## RuOF(ads) on O-precovered Ru(0001) with an O areal density of 3.9 × 10^14 cm⁻², 1.02 nm² cell
rev-vdW-DF2 results
shortest bond from adsorbate Ru to surface Ru: 2.34 Å
shortest bond from adsorbate O to surface Ru: 2.00 Å
Ru-F bond length within the adsorbate: 1.87 Å
Ru-O bond length within the adsorbate: 1.94 Å